Computed values

1. MgZrRhCu (space group F-43m), neutral Cu-on-Mg antisite, 32-atom cell, from the pure elements: PBEsol defect formation energy 0.81 eV
2. CsPbBiCl6 (space group P312, no. 149): r²SCAN+rVV10 hole mass (harmonic mean over directions) 7.678 m_e